1. O4 V1 Zn2 (C2/m, No. 12): optB88-vdW (remark: doubtful: it includes the strain energy of another functional's geometry) formation energy per atom -2.0 eV per atom
2. Fe3 La1 Ta2(110) (P4/mmm, No. 123), 8.6 Å film: r2SCAN+rVV10 work function φ 3.6 eV
3. Pb6 Sr1 Y1 (Fm-3m, No. 225): GGA-PBEsol formation energy per atom -0.4 eV per atom
4. Al2NP (R3m), (11-20) surface, 6.9 Å film: HSE valence band maximum below the vacuum level 5.7 eV
5. Cr1 S2 (R3m, No. 160), 2D form, 2 layers: r2SCAN+D3(BJ) reciprocal of the direction-averaged inverse hole effective mass 2.303 m_0
6. Ge1 Pt1 Yb1(010) (Pnma, No. 62), 4.4 Å film: r²SCAN (remark: doubtful) DOS near E_F (about ±0.2 eV) 2.845 states/eV per atom
7. ScTiPd2 (P4/mmm), (110) surface, 4.5 Å film: PET-OMat-S (machine-learned potential) surface energy per unit area 1.2 J/m^2
8. Al3 In2 Rh1 Y3(10-10) (P-62m, No. 189), 6.2 Å film: GGA-PBEsol surface energy per unit area 1.3 J/m^2
9. C8 Nb3 Ta1 Ti4 (C2/m, No. 12), neutral Ta on the Ti site (TaTi) (site 1 of 2), 48-atom cell, from the pure elements: r²SCAN defect formation enthalpy ΔH_f 0.5 eV
10. Cr3 In1 Mg2 S8 (R-3m, No. 166), P substituting for S (PS) (next to 3 Cr and 1 Mg), 1 in 16: HSE (remark: not the ground state) calculated widest DOS gap near the Fermi level E_F 1.436 eV, calculated highest occupied to lowest unoccupied eigenvalue gap 0.000 eV, net spin magnetization integrated over the cell 17 μ_B, maximum spin magnetic moment on a single atom 3.087 μ_B
11. Mg1 Pd2 Sc3 (P4/mmm, No. 123): GGA-PBEsol cell volume per atom 19 Å³/atom
12. LiInSe2 (R-3m), (10-10) surface, 9.0 Å film: PBEsol+D3 surface energy per unit area 1.2 J/m^2
13. KP2BiSe6 (P21), neutral Se vacancy (site 6 of 6), 40-atom cell, from the pure elements: r2SCAN+rVV10 defect formation enthalpy ΔH_f 1.2 eV
14. SmTlSe2 (R-3m): HISS maximum spin magnetic moment on a single atom 5.473 μ_B
15. CuNiO2 (C2/m), (100) surface, 7.2 Å film: r²SCAN (remark: doubtful) CBM depth below vacuum 4.5 eV
16. As2 Eu1 Ru2, thin (101)-oriented layer, about 8 Å thick: HSE work function φ 4.7 eV